Calculated properties

An O atom (bonded to 2 In and 1 Ga; 3.36 Å from the defect) at an O vacancy holding one H (charge +1; as H on metal; the missing O was bonded to 3 In; nearest metals In at 2.1 Å, In at 2.1 Å, In at 2.6 Å, In at 3.3 Å and Zn at 3.5 Å) in amorphous In-Ga-Zn oxide (In:Ga:Zn = 2:1:2) was studied in r2SCAN (remark: not checked against measurements; a learned potential made the glass; without the cell's charged background, about 0.2 eV higher per unit of positive charge; with the core hole its sign may differ), where its O 1s binding energy shift without final-state effects, relative to the O average in the defect-free film equals 0.11 eV and its initial-state O 1s core-level binding energy shift relative to the same atom in the defect-free structure equals 0.21 eV.
An indium dopant on a silicon site in 4H-SiC (ground-state configuration in each charge state) was studied in r2SCAN (remark: not checked against measurements), where its lowest principal value of the force dipole tensor at defect charge q = -1, Fermi level at the top of the valence band (positive when it dilates the crystal) equals 13.8 eV, its elastic dipole tensor, middle principal component, q = -1, E_F at VBM, positive if the defect expands the lattice equals 13.8 eV and its largest principal value of the elastic dipole tensor in charge state -1 with the Fermi level at the VBM (positive for lattice expansion) equals 17.9 eV.
Within r²SCAN+rVV10, wz-GaN with a cation-site Sc concentration of 16.7% ((0001)-oriented film at +3% biaxial strain, single Ga₄₀Sc₈N₄₈ special quasirandom structure) is found to have an average effective coordination number of Ga of 4.0, a mean bond length of gallium atoms of 1.978 angstrom, an average effective coordination number of Sc of 4.0, a mean bond length of scandium atoms of 2.101 angstrom, an average effective coordination number of N of 3.9 and a mean bond length of nitrogen atoms of 1.993 angstrom.
the reaction Ru(C2H5)* → Ru* + C2H5* on Ru(0001) was studied in RPBE//rev-vdW-DF2 (remark: this method puts whole depositions too far uphill), where its energy of reaction with all species adsorbed separately equals 0.41 eV.
Within r²SCAN on r²SCAN+rVV10 geometries, an N atom (in F2N; bonded to 2 F, and to C of the surface) of reacted NF3 (split into CH3F2N (with CH3 from the slab, with no bond to the surface) and F (on Si)) on α-cristobalite SiO₂ (101) with a trimethylsiloxy grafting density of 2.4 nm⁻² and a surface OH density of 2.4 nm⁻² (surface coverage 0.61 nm⁻²) (remark: one of several forms of this termination; other products may be lower) is found to have a ground-state QTAIM charge of N of 0.16 e.
a cyclopentadienyl (Cp) adlayer on Mo(110) (surface cell area 1.75 nm²) was studied in rev-vdW-DF2 (remark: not checked against measurements), where its integral formation energy per adsorbate at 0.6 nm⁻², CH₄(g)/H₂(g) references equals 3.43 eV, its integral formation energy per adsorbate at 1.1 nm⁻², CH₄(g)/H₂(g) references equals 3.46 eV, its integral formation energy per adsorbate at 1.7 nm⁻², CH₄(g)/H₂(g) references equals 3.51 eV, its integral formation energy per adsorbate at 2.3 nm⁻², CH₄(g)/H₂(g) references equals 3.56 eV, its integral formation energy per adsorbate at 2.9 nm⁻², CH₄(g)/H₂(g) references equals 3.63 eV and its integral formation energy per adsorbate at 3.4 nm⁻², CH₄(g)/H₂(g) references equals 3.85 eV.
Within B3LYP-D4/C-PCM, the TS1 structure for attack of HCl on Sc(OH)₂(H₂O)-OSc(OH)₂(H₂O) (a molecular model of Sc₂O₃) leading to Sc–O cleavage in water (3 further explicit waters, etchant at 1 mol/L, its parts already together, a path on which the metal first binds the new group; at this point: Sc-Cl forms) is found to have an interatomic distance r(Sc-O) for the bond to the departing group of 2.081 angstrom, a magnitude of the imaginary vibrational frequency of 45 cm⁻¹, a d(Sc–Cl) of the forming bond of 3.773 angstrom and an angle θ between the incipient bond and the bond to the leaving group (LG) of 85 degrees.
Within transition-state theory on optB88-vdW//r²SCAN+rVV10, the reaction HfCp(NMe2)3 → C11H22HfN3* + H* (by C-H scission; HfCp(NMe2)3 = (cyclopentadienyl)tris(dimethylamido)hafnium) at a full inhibitor layer of octylphosphonic acid (bound by OctPO3H2 → PC8H18O3* + ½ H2; 5.4 per nm²) on bare W(110) (1.48 nm² cell, gas at 10 Pa) (remark: not checked against measurements; a surface atom is drawn up, over an unknown barrier; from a constrained structure, not a true saddle; the final products' energy is unknown; with estimated vibrations) is found to have a log10 of the net rate per site in s⁻¹ at 150 °C, ignoring competing reactions of -129.1, a log10 of the net rate per site in s⁻¹ at 250 °C, ignoring competing reactions of -105.8 and a log10 of the net rate per site in s⁻¹ at 350 °C, ignoring competing reactions of -90.0.
Within r²SCAN+rVV10//rev-vdW-DF2, adsorbed SiFN(CH₃)₂ on Si-terminated C54-TiSi₂(111) (remark: the same calculation in rev-vdW-DF2 missed its lab check) is found to have an E_form relative to CH₄, NH₃, SiH₄, HF and H₂ gases of -0.19 eV.
Zinc on the gallium site next to the hydrogen interstitial in monoclinic InGaZnO₄ [P2/m, No. 10] (Ga and Zn ordered in rows, charge +1, spin 1/2, about C1 symmetry, nucleus: Zn with 4 O at 1.93 to 1.99 Å, 2.48 Å from the atom with the most spin) was studied in DD-PBE0 on HSE06 geometries, where its ⁶⁷Zn electric quadrupole coupling e²qQ/h equals -7.33 MHz and its ∫(ρ↑ − ρ↓) dV over the atom's Voronoi cell equals 0.013 electrons.
Within transition-state theory on rev-vdW-DF2//r²SCAN+rVV10, the reaction N-H* + Hf(MeCp)2Me(OMe) → N-Hf(MeCp)2(OMe)* + CH4 (Hf(MeCp)2Me(OMe) = methoxo(methyl)bis(methylcyclopentadienyl)hafnium) on AlN(0001) with three NH₂ and one NH₃ per four surface Al atoms (surface cell area 1.00 nm², p = 10 Pa) (remark: this method missed its lab check on sticking probabilities; an approximate top, which may be no true saddle; the polar slab has an unscreened field; the saddle may be that of another motion) is found to have a log10 of the net rate per site in s⁻¹ at 150 °C, ignoring competing reactions of -19.3, a log10 of the net rate per site in s⁻¹ at 250 °C, ignoring competing reactions of -16.1, a log10 of the net rate per site in s⁻¹ at 350 °C, ignoring competing reactions of -14.0 and a log10 of the net rate per site in s⁻¹ at 450 °C, ignoring competing reactions of -12.4.
Within r²SCAN-D4//ωB97X-D3(BJ), the gas-phase ion-pair formation e⁻ + BeMe2 → BeMe⁺ + CH3⁻ + e⁻ (remark: not checked against measurements) is found to have a thermochemical threshold E_th(0 K) of 11.74 eV.